We ran DFT-r2SCAN on chalcopyrite ZnSiP2 and found that its aa component of the lattice thermal conductivity tensor at room temperature (BTE with r2SCAN force constants) is 27.56 W m⁻¹ K⁻¹, its component of the lattice thermal conductivity tensor along b at room temperature (DFT-r2SCAN, BTE) is 27.56 W m⁻¹ K⁻¹, its lattice contribution to the c-axis thermal conductivity at room temperature from Boltzmann transport theory at the r2SCAN level is 27.88 W m⁻¹ K⁻¹, its Λ at κ_cum/κL = 0.5 (r2SCAN phonon BTE, 300 K) is 513.3 nm, its κL (avg., isotopically pure, 300 K, r2SCAN-BTE) is 28.63 W m⁻¹ K⁻¹ and its 4-phonon to total scattering rate ratio for heat-carrying modes (phonon BTE, r2SCAN, 300 K) is 6.0 %.

When BeB2S4 (Pc, No. 7) is calculated with DFT-r2SCAN, the aa component of the lattice thermal conductivity tensor at room temperature (BTE with r2SCAN force constants) is 37.74 W m⁻¹ K⁻¹, the component of the lattice thermal conductivity tensor along b at room temperature (DFT-r2SCAN, BTE) is 42.50 W m⁻¹ K⁻¹, the lattice contribution to the c-axis thermal conductivity at room temperature from Boltzmann transport theory at the r2SCAN level is 49.17 W m⁻¹ K⁻¹, the Λ at κ_cum/κL = 0.5 (r2SCAN phonon BTE, 300 K) is 177.0 nm, the κL (avg., isotopically pure, 300 K, r2SCAN-BTE) is 44.54 W m⁻¹ K⁻¹ and the 4-phonon to total scattering rate ratio for heat-carrying modes (phonon BTE, r2SCAN, 300 K) is 2.2 %.

When LiTiPtIn (F-43m) is calculated with DFT-r2SCAN (remark: without scattering by electrons), the aa component of the lattice thermal conductivity tensor at room temperature (BTE with r2SCAN force constants) is 1.62 W m⁻¹ K⁻¹, the component of the lattice thermal conductivity tensor along b at room temperature (DFT-r2SCAN, BTE) is 1.62 W m⁻¹ K⁻¹, the lattice contribution to the c-axis thermal conductivity at room temperature from Boltzmann transport theory at the r2SCAN level is 1.62 W m⁻¹ K⁻¹, the κL (avg., isotopically pure, 300 K, r2SCAN-BTE) is 1.69 W m⁻¹ K⁻¹ and the phonon thermal conductivity κph in the direction where it is highest, from the Boltzmann equation with r2SCAN at room temperature is 1.62 W m⁻¹ K⁻¹.

When Cu2CdP8 (C2/c, No. 15) is calculated with r2SCAN+rVV10 (remark: without scattering by electrons; metallic, and in good metals electrons carry most of the heat; the lattice part leaves out scattering by electrons, so may be too high), the aa component of the lattice thermal conductivity tensor at room temperature (BTE with r2SCAN force constants) is 1.25 W m⁻¹ K⁻¹, the component of the lattice thermal conductivity tensor along b at room temperature (DFT-r2SCAN, BTE) is 0.91 W m⁻¹ K⁻¹, the lattice contribution to the c-axis thermal conductivity at room temperature from Boltzmann transport theory at the r2SCAN level is 0.99 W m⁻¹ K⁻¹, the κL (avg., isotopically pure, 300 K, r2SCAN-BTE) is 1.02 W m⁻¹ K⁻¹ and the phonon thermal conductivity κph in the direction where it is highest, from the Boltzmann equation with r2SCAN at room temperature is 1.30 W m⁻¹ K⁻¹.

When Be2GeSiN4 (Pc, No. 7) is calculated with DFT-r2SCAN, the aa component of the lattice thermal conductivity tensor at room temperature (BTE with r2SCAN force constants) is 76.85 W m⁻¹ K⁻¹, the component of the lattice thermal conductivity tensor along b at room temperature (DFT-r2SCAN, BTE) is 74.15 W m⁻¹ K⁻¹, the lattice contribution to the c-axis thermal conductivity at room temperature from Boltzmann transport theory at the r2SCAN level is 74.71 W m⁻¹ K⁻¹, the Λ at κ_cum/κL = 0.5 (r2SCAN phonon BTE, 300 K) is 290.2 nm, the κL (avg., isotopically pure, 300 K, r2SCAN-BTE) is 84.73 W m⁻¹ K⁻¹ and the 4-phonon to total scattering rate ratio for heat-carrying modes (phonon BTE, r2SCAN, 300 K) is 1.0 %.

When Cu2CdSiSe2S2 (C2, No. 5) is calculated with DFT-r2SCAN, the aa component of the lattice thermal conductivity tensor at room temperature (BTE with r2SCAN force constants) is 3.03 W m⁻¹ K⁻¹, the component of the lattice thermal conductivity tensor along b at room temperature (DFT-r2SCAN, BTE) is 3.41 W m⁻¹ K⁻¹, the lattice contribution to the c-axis thermal conductivity at room temperature from Boltzmann transport theory at the r2SCAN level is 3.51 W m⁻¹ K⁻¹, the Λ at κ_cum/κL = 0.5 (r2SCAN phonon BTE, 300 K) is 125.2 nm, the κL (avg., isotopically pure, 300 K, r2SCAN-BTE) is 3.31 W m⁻¹ K⁻¹ and the 4-phonon to total scattering rate ratio for heat-carrying modes (phonon BTE, r2SCAN, 300 K) is 15.0 %.

When SrLaAlO4 (I4mm, No. 107) is calculated with DFT-r2SCAN, the aa component of the lattice thermal conductivity tensor at room temperature (BTE with r2SCAN force constants) is 10.06 W m⁻¹ K⁻¹, the component of the lattice thermal conductivity tensor along b at room temperature (DFT-r2SCAN, BTE) is 10.06 W m⁻¹ K⁻¹, the lattice contribution to the c-axis thermal conductivity at room temperature from Boltzmann transport theory at the r2SCAN level is 8.19 W m⁻¹ K⁻¹, the Λ at κ_cum/κL = 0.5 (r2SCAN phonon BTE, 300 K) is 53.9 nm, the κL (avg., isotopically pure, 300 K, r2SCAN-BTE) is 9.45 W m⁻¹ K⁻¹ and the 4-phonon to total scattering rate ratio for heat-carrying modes (phonon BTE, r2SCAN, 300 K) is 5.8 %. Experimentally, SrLaAlO4 (I4/mmm) has a thermal conductivity of 6.1 W/(m K) (single crystal, Yb-doped laser crystal).

When CuPd3O4 (Pnnm, No. 58) is calculated with r2SCAN+rVV10 (remark: without scattering by spins), the aa component of the lattice thermal conductivity tensor at room temperature (BTE with r2SCAN force constants) is 53.87 W m⁻¹ K⁻¹, the component of the lattice thermal conductivity tensor along b at room temperature (DFT-r2SCAN, BTE) is 57.43 W m⁻¹ K⁻¹, the lattice contribution to the c-axis thermal conductivity at room temperature from Boltzmann transport theory at the r2SCAN level is 57.56 W m⁻¹ K⁻¹, the κL (avg., isotopically pure, 300 K, r2SCAN-BTE) is 61.13 W m⁻¹ K⁻¹ and the phonon thermal conductivity κph in the direction where it is highest, from the Boltzmann equation with r2SCAN at room temperature is 57.56 W m⁻¹ K⁻¹.